Simulation summary

We ran HSE06 on Mn8O13F3 [P1] and found that its calculated direct band gap is 1.22 eV.

When Nb3SeI3Cl4 [P3m1] is calculated with HSE06, the calculated direct band gap is 1.65 eV, the calculated SOC-corrected band gap is 1.44 eV and the calculated Eg^dir (with SOC) is 1.49 eV.

We ran r²SCAN+U on trigonal NaCoInF6 [P-31c, #163] and found that its calculated direct band gap is 3.56 eV.

We ran r²SCAN+rVV10 on C10H10BaO8S2 [C2/c] and found that its calculated direct band gap is 3.10 eV.

We ran HSE06 on monoclinic ZnSiP [C2/m, #12] and found that its calculated direct band gap is 0.84 eV, its calculated SOC-corrected band gap is 0.37 eV and its calculated Eg^dir (with SOC) is 0.83 eV.

When tetragonal MgSnGeCl6 [P4_2nm, #102] is calculated with r²SCAN+rVV10, the calculated direct band gap is 3.13 eV and the calculated SOC-corrected band gap is 2.87 eV.

When triclinic CuMoO4 [P-1, #2] is calculated with r²SCAN+U, the calculated direct band gap is 2.18 eV.

When triclinic C19H15BINO2 [P-1, #2] is calculated with r²SCAN+rVV10, the calculated direct band gap is 2.15 eV and the calculated SOC-corrected band gap is 2.15 eV.

We ran HSE06 on tetragonal Tl2BrCl [P4/mmm, #123] and found that its calculated direct band gap is 2.70 eV, its calculated SOC-corrected band gap is 2.45 eV and its calculated Eg^dir (with SOC) is 2.45 eV.

We ran HSE06 on LiCeF5 [I41/a] and found that its calculated direct band gap is 4.51 eV, its calculated SOC-corrected band gap is 4.33 eV and its calculated Eg^dir (with SOC) is 4.33 eV.

We ran HSE06 on triclinic PbCu2TeO6 [P1, #1] and found that its calculated direct band gap is 2.81 eV and its calculated SOC-corrected band gap is 2.80 eV.

When monoclinic Nd2ZnMnO6 [C2/m, #12] is calculated with HSE06 (remark: 4f levels left out), the calculated direct band gap is 3.67 eV.

We ran HSE06 on rhombohedral FrFe(CO3)2 [R-3, #148] and found that its calculated direct band gap is 3.59 eV and its calculated SOC-corrected band gap is 3.51 eV.

When rhombohedral Rb3La3HfS8 [R-3m, #166] is calculated with HSE06, the calculated direct band gap is 3.01 eV, the calculated SOC-corrected band gap is 2.96 eV and the calculated Eg^dir (with SOC) is 2.96 eV.

When langasite-type Ba3Ga3TaSi2O14 is calculated with GW (G0W0 from r²SCAN), the calculated direct band gap is 6.54 eV, the QP weight at the VBM is 0.77, the quasi-particle pole strength at the conduction band bottom is 0.83, the calculated SOC-corrected band gap is 6.44 eV and the calculated Eg^dir (with SOC) is 6.54 eV.

When CuTiO3 [P-1] is calculated with HSE06, the calculated direct band gap is 3.65 eV.